Simulation summary

DFT-HSE06 predicts that Ag2 Au3 Cu1 In4 Sn2 in Pmm2, no. 25 (remark: doubtful: it includes the strain energy of another functional's geometry) has an E$_{form}$ of -0.09 eV/atom.